First-principles data

| compound | symmetry | case | functional | remark | result |
|---|---|---|---|---|---|
| gaseous RuI(CO)2 | - | name: dicarbonyliodoruthenium | G0W0@ωB97X-D3(BJ)//ωB97X-D3(BJ) | not checked against measurements | ionisation energy of occupied level 1, counted from the highest, degenerate levels grouped 8.9 eV; ionisation energy of occupied level 2, counted from the highest, degenerate levels grouped 9.1 eV; ionisation energy of occupied level 3, counted from the highest, degenerate levels grouped 10.0 eV; ionisation energy of occupied level 4, counted from the highest, degenerate levels grouped 10.1 eV; ionisation energy of occupied level 5, counted from the highest, degenerate levels grouped 10.2 eV; ionisation energy of occupied level 6, counted from the highest, degenerate levels grouped 10.5 eV |
| ordered PbZr$_{0.5}$Ti$_{0.5}$O$_{3}$ | R3m | Au substitutional on Ti | r2SCAN with HSE06 band edges | - | most positive stable charge state 1 e; lowest charge state that is stable -3 e |
| Si(OEt)4 adsorbed on bare monoclinic HfO2(001) | - | coverage 0.95 per nm², reacted: split into SiC6H15O3 (on Hf and O) and C2H5O (on Hf), 1 Si-O bond opened | ωB97M-V//r2SCAN+rVV10 | not checked against measurements; the surface is metastable, as it has a lower form; other products may be lower | reactive adsorption energy E$_{ads}$ vs. gas-phase adsorbate (more negative = stronger binding) -4.58 eV |
| AlTiN$_{2}$ | I4$_{1}$/amd | I bound to the Al vacancy, I next to 6 N and 1 Ti, one Ti atom moved from its own site to a site of Al | r2SCAN meta-GGA | rough, from a coarse k-mesh | relaxation volume 17.5 Å3 |
| aluminium nitride (AlN) | - | defect pair of a Ge substitutional on Al and a Zr substitutional on Al, charge -1, spin 1/2, about Cs symmetry, nucleus: N with 3 Al at 1.88 to 1.90 Å and 1 Ge at 1.98 Å, 4.09 Å from the atom with the most spin, mean of 2 alike | r2SCAN on HSE06 geometries | - | ¹⁴N nuclear quadrupole coupling constant 1.45 MHz; net unpaired spin inside the atomic Voronoi polyhedron 0.023 electrons |
| 3-atom Zn cluster on TiN(111) capped by 1 ML NH occupying the N sites of the following layer | - | most stable structure located, not reacted with the substrate | r2SCAN+rVV10 | this method missed its lab check; an idealized termination | cluster binding energy per atom vs. separated adatoms on the surface (positive = bound) 0.20 eV; energy cost of splitting off one atom as an isolated adatom 0.46 eV; formation energy per metal atom (reference: bulk metal) 1.28 eV; mean adsorption energy per atom relative to free atoms (positive = exothermic) 0.40 eV |
| monoclinic gallia | - | defect pair of a Ca substitutional on Ga and an O vacancy defect, charge +2, spin 1/2, on the Ga site with 4 O at a mean 1.84 Å and the O site with 3 Ga at a mean 1.91 Å, about C1 symmetry, nucleus: Ca with 5 O at 2.10 to 2.71 Å, part of the defect, 2.34 Å from the atom with the most spin | PBEsol on HSE06 geometries | - | ⁴³Ca quadrupolar coupling constant C$_{Q}$ 3.34 MHz; net unpaired spin inside the atomic Voronoi polyhedron -0.003 electrons |
| Al$_{3}$Ni$_{2}$ | P$\bar{3}$m1 | vacancy-assisted Pt migration, replacing nickel, with a nickel-site vacancy as its partner | RPBE on r2SCAN geometries | not checked against measurements | vacancy–solute binding energy, positive for attraction 0.09 eV |
| C in place of O with additional H near the interface of amorphous SiO$_{2}$ atop amorphous InGaZnO$_{4}$ in model 2 | - | 3.7 Å into the a-InGaZnO$_{4}$ from interface 1 | r2SCAN meta-GGA | one site in one model; includes a wider rearrangement of the stack; an unsure charge correction; the passivant doesn't stay bonded at the defect; its depth differs with its charge; not checked against measurements | E$_{bind}$ (> 0 if bound) relative to interstitial H 5.0 Å into amorphous InGaZnO$_{4}$, E$_{F}$ at VBM (a-InGaZnO$_{4}$) -0.51 eV; E$_{b}$ (positive if bound) vs. interstitial H 5.0 Å into amorphous InGaZnO$_{4}$, E$_{F}$ at mid-gap of amorphous InGaZnO$_{4}$ -0.51 eV; E$_{B}$, positive when bound, relative to interstitial H 5.0 Å deep in amorphous InGaZnO$_{4}$, E$_{F}$ = E$_{CBM}$ of amorphous InGaZnO$_{4}$ -0.51 eV |
| initially bare β-Si3N4(10-10), then modified (2 N replaced by 3 O: 3.0 per nm²) | - | recoil ejection of Si from the surface, kick along the outward normal to the Si atom, which has 1 Si-N and 3 Si-O bonds to the surface and lies 1.04 Å below the highest atom, 1.32 nm² cell at 0 K, one trajectory after a recoil of 22.08 eV | r2SCAN molecular dynamics | - | Si kinetic energy perpendicular to the surface at 42.68 fs 3.50 eV; Si kinetic energy perpendicular to the surface at 54.22 fs 2.38 eV; Si kinetic energy perpendicular to the surface at 67.65 fs 1.78 eV; Si kinetic energy perpendicular to the surface at 82.33 fs 1.53 eV |
| outdiffusion of atomic oxygen at the nickel/silicon-terminated NiSi(010) surface | - | b < a < c, O adlayer at 5.2 nm⁻² (3/cell), most weakly held adatom, most stable subsurface site (≤ 2.15 Å) to most stable surface site, coadsorbed atoms left on the surface | RPBE + harmonic transition-state theory on rescaled rev-vdW-DF2 geometries and vibrations | not checked against measurements; a whole plane shifted sideways, so it may depend on the slab's size; metastable, as a structure with a displaced host atom lies lower; a lower route may have been missed | base-10 logarithm of the rate constant in s⁻¹ at 200 °C 9.8; base-10 logarithm of the rate constant in s⁻¹ at 300 °C 10.4; base-10 logarithm of the rate constant in s⁻¹ at 400 °C 10.8 |
| α-aluminium oxide | R$\bar{3}$c | Au substitutional on Al, charge 0, spin 1, about C3 symmetry, nucleus: Al with 6 O at 1.86 to 2.00 Å, 2.74 Å from the atom with the most spin | PBEsol on HSE06 geometries | the isotropic part lacks core polarization | a$_{iso}$(²⁷Al) -4.50 MHz; ²⁷Al dipolar hyperfine coupling b (A$_{∥}$ = a$_{iso}$ + 2b) 0.47 MHz |
| elementary step CH$_{3}$CH$_{2}$I* → C$_{2}$H$_{5}$* + I* on Ir(111) precovered with 1.9 cyclopentadienyl groups per nm² | - | simulation cell of 1.61 nm² in the surface plane | r2SCAN+rVV10//rev-vdW-DF2 | the same calculation in rev-vdW-DF2 missed its lab check on clean surfaces' barriers; the layer has a lower arrangement that the search missed; any barrier to entering the layer is left out; further bonds break past the saddle | transition-state energy relative to the gas-phase reactant -0.85 eV |
| amorphous Ga-Zn oxide (Ga:Zn = 5:1) | - | O atom (bonded to 3 Ga; 3.27 Å from the defect) at interstitial H (charge +1; as a hydroxyl; nearest metals Ga at 2.3 Å, Ga at 2.4 Å, Ga at 2.7 Å, Ga at 2.9 Å and Ga at 3.0 Å) | LAK on r2SCAN geometries | such values missed their lab check; a learned potential made the glass | ¹⁷O C_Q 5.48 MHz |
| hafnium diboride (HfB$_{2}$) | P6/mmm | one excess Ru atom, on a B site, having kicked out the B atom | r2SCAN meta-GGA | - | Ru magnetic moment 0 μ_B; relaxation volume 29.4 Å3; nearest Ru–B separation 2.01 Å; nearest Ru–Hf separation 2.60 Å |
| La-doped m-HfO$_{2}$ (space group P21/c), 6.25 cat.% La, with 1.56% compensating and 1.56% uncompensated vacancies on the O sites | - | no applied stress, one SQS realization with cell contents Hf$_{30}$La$_{2}$O$_{62}$ | r2SCAN meta-GGA | not checked against measurements | ΔE relative to the polar Pca2_1 phase -33.1 meV per formula unit |
| polar orthorhombic (Pca21) HfO2 with Mg on 3.12% of the cation sites and Mo on 3.12% of the cation sites | - | stress-free, one quasi-random Hf30MgMoO64 cell | r2SCAN meta-GGA | - | direction-averaged clamped-strain static permittivity 23.1; ε$_{11}$^S (static, a = long axis) 20.2; static relative permittivity ε$_{r}$ along the b axis at constant strain 24.8; clamped static relative permittivity along the polar axis c 24.5 |
| clean MgO(100) | - | O atom (in C5HF6O2; bonded to C, and to Mg of the surface; accepting an H bond from O; one of 2 alike) of reacted hexafluoroacetylacetone (enol) (split into C5HF6O2 (on Mg) and H (on O)), coverage = 0.71/nm2 | r2SCAN+rVV10 | other products may be lower | oxygen–carbon bond length 1.24 Å; adsorbate–surface O–Mg bond length 2.24 Å; accepted H-bond length (H···acceptor, O donor) 1.97 Å; height above the topmost non-hydrogen atom of the adsorbate-free surface 2.2 Å |
| amorphous indium zinc oxide with an atomic In:Zn ratio of 5:1 | - | O atom (bonded to 4 In; 2.95 Å from the defect) at interstitial H (charge -1; as a hydroxyl; nearest metals Zn at 2.5 Å, In at 2.6 Å, In at 2.6 Å, In at 2.7 Å and In at 3.1 Å) | r2SCAN meta-GGA | not checked against measurements; a learned potential made the glass; it may ionize in a larger cell; metals trap two of the electrons, and in HSE06 such forms are almost never as stable as charge +1; includes a lasting rearrangement of the glass; without the cell's charged background, about 0.2 eV higher per unit of positive charge; with the core hole its sign may differ | initial-state oxygen 1s core-electron binding energy minus its mean value in the film without defects 0.09 eV; O 1s binding energy shift without final-state effects, relative to the same atom in the absence of the defect -0.12 eV |
| MFM capacitor at 0 V (ferroelectric: Pca21 Hf$_{0.5}$Zr$_{0.5}$O$_{2}$ (111), both electrodes: Rh (111)) | - | 6 cation planes thick, ordered alloy, fcc Rh strained to fit the film, abrupt single-domain model, polarization counted from cubic fluorite, with 1/2 O added and 1/2 H added for each outermost cation at its top interface, at the top electrode | r2SCAN+rVV10 | this method missed its lab check; includes any change in the interface's bonding | n-type Schottky barrier for P away from the electrode relative to P toward it -0.27 eV; effective screening length of the metal–ferroelectric interface -0.034 Å |
| dititanium nitride (Ti$_{2}$N) | P4$_{2}$/mnm | Cr substitutional on Ti | PBEsol on r2SCAN geometries | - | Cr magnetic moment 0 μ_B |
| the aqueous reaction H3PO4 + Ge(OH)(SiH3)3 → H2O + P(O)(OH)2(OGe(SiH3)3) | - | undissociated molecules at 1 mol/L in pure water, no explicit solvent | PBE0-D3(BJ)/SMD//B3LYP-D4 | checked against only a few measurements | Δ$_{r}$G(25 °C) -15.4 kJ mol⁻¹ |
| a-InGaZnO (In:Ga:Zn = 1:3:2) | - | Ga atom (bonded to 4 O at 1.83 to 1.88 Å), pristine, quenched model 6 | HSE06 on r2SCAN geometries | such values missed their lab check; a learned potential made the glass | C_Q (e²qQ/h) of ⁷¹Ga -18.4 MHz |
| a-InGaZnO (In:Ga:Zn = 2:3:1) | - | O atom (bonded to 2 In and 1 Ga; 2.68 Å from the defect) at interstitial H (charge +1; as a hydroxyl; nearest metals Ga at 2.4 Å, Ga at 2.7 Å, Ga at 2.7 Å, Ga at 3.4 Å and In at 3.5 Å) | r2SCAN meta-GGA | not checked against measurements; a learned potential made the glass; without the cell's charged background, about 0.2 eV higher per unit of positive charge; with the core hole its sign may differ | initial-state oxygen 1s core-electron binding energy minus its mean value in the film without defects -0.32 eV; O 1s binding energy shift without final-state effects, relative to the same atom in the absence of the defect 0.12 eV |